{"formula": "Hf2O8TiZr", "sg": "P-42m", "case": "-3% [110] uniaxial strain", "xc": "DFT-PBEsol", "energy relative to the unstrained cell [meV/atom]": 2.990, "uniaxial stress, positive in tension [GPa]": -3.070}
{"formula": "LiSbTe2", "sg": "R-3m", "xc": "DFT (r2SCAN)", "remark": "doubtful", "mean electron effective mass [electron masses]": 0.18}